Computed values

formula  space group  system  functional  result
RhCo3  P-6m2  +1% uniaxial strain along [0001]  r2SCAN+rVV10  DOS near EF (about ±0.2 eV) 0.785 states/eV per atom; avg. Fermi velocity vF 3.882 10⁵ m/s; near-EF spin polarization -60.99 %; largest local magnetic moment (spin contribution) 1.931 μB
HfRh4In2Si  P4/mmm, tetragonal  (001) biaxial strain, ε = +1%  rVV10  DOS near EF (about ±0.2 eV) 0.556 states/eV per atom
HfRhIn5  P4/mmm  -  PBEsol  DOS near EF (about ±0.2 eV) 0.415 states/eV per atom; Voigt–Reuss–Hill shear modulus 36.62 GPa; Young's modulus (Voigt–Reuss–Hill average) 97.35 GPa; second-order elastic constant C11 152.9 GPa; second-order elastic constant C12 51.13 GPa; second-order elastic constant C13 74.91 GPa
Hf2BiSb3  Fmm2, orthorhombic  -  PBEsol  DOS near EF (about ±0.2 eV) 0.278 states/eV per atom